Computed values

Crystal & Symmetry & System & Method & Remark & Result \\
\hline
MgCdZn2Te4 & Cm & +1.5% biaxial strain in the (001) plane & DFT-PBE & - & orientationally averaged effective hole mass (harmonic average) 0.218 m_0; strain energy 2.360 meV per atom; mean in-plane normal stress in the tension-positive convention 0.834 GPa \\
CdZnW2O8 & P2 & +1.6% biaxial strain in the (100) plane & PBEsol+U & doubtful & orientationally averaged effective hole mass (harmonic average) 1.262 m_0 \\
SnGe2Si2 & Cm, monoclinic & - & DFT-PBE & doubtful: the gap is so narrow that the bands may be inverted & orientationally averaged effective hole mass (harmonic average) 0.091 m_0 \\
Ca4BiSbO & I4mm, tetragonal & - & DFT-PBE & - & orientationally averaged effective hole mass (harmonic average) 0.222 m_0 \\